{"compound": "TlVO₃", "space_group": "R3̄", "method": "r2SCAN+rVV10", "magnetization M [Bohr magnetons per atom]": 0.00}
{"compound": "Rb₂CS₃", "space_group": "Fmm2", "method": "r2SCAN+rVV10", "magnetization M [Bohr magnetons per atom]": 0.00}
{"compound": "tetragonal TlReO₄", "method": "r²SCAN", "magnetization M [Bohr magnetons per atom]": 0.00}
{"compound": "RbTlBr₂", "space_group": "Fm3̄m", "method": "r2SCAN+rVV10", "magnetization M [Bohr magnetons per atom]": 0.00}
{"compound": "YPt₂Ga₂", "space_group": "I4/mmm", "method": "r²SCAN", "magnetization M [Bohr magnetons per atom]": 0.00}
{"compound": "LaBiO₂Cl₂", "space_group": "P4/nmm", "method": "r²SCAN", "magnetization M [Bohr magnetons per atom]": 0.00}
{"compound": "Ra2IrH4", "space_group": "Immm", "method": "r²SCAN", "magnetization M [Bohr magnetons per atom]": 0.00}
{"compound": "SrGaSbO", "space_group": "R3m", "method": "r²SCAN", "magnetization M [Bohr magnetons per atom]": 0.00}
{"compound": "SrSc₂S₄", "space_group": "Pnma", "method": "r²SCAN", "magnetization M [Bohr magnetons per atom]": 0.00}
{"compound": "CaBi₂", "space_group": "Cmcm", "method": "r²SCAN", "magnetization M [Bohr magnetons per atom]": 0.00}
{"compound": "inverse perovskite La₃InN", "method": "r2SCAN+rVV10", "magnetization M [Bohr magnetons per atom]": 0.00}
{"compound": "KInTe₂", "space_group": "I4̄m2", "method": "r2SCAN+rVV10", "magnetization M [Bohr magnetons per atom]": 0.00}
{"compound": "Ba₆PdPt", "space_group": "R3̄", "method": "r²SCAN", "remark": "the magnetic order is undecided", "magnetization M [Bohr magnetons per atom]": 0.00}
{"compound": "PtI₂", "space_group": "Pnma", "method": "r2SCAN+D4", "magnetization M [Bohr magnetons per atom]": 0.00}
{"compound": "Na₄Tl₁₅Te₂₀", "space_group": "P4", "method": "r2SCAN+rVV10", "magnetization M [Bohr magnetons per atom]": 0.00}
{"compound": "Sr₂SmTaO₆", "space_group": "P2₁/c", "method": "r²SCAN", "remark": "4f moments left out", "magnetization M [Bohr magnetons per atom]": 0.00}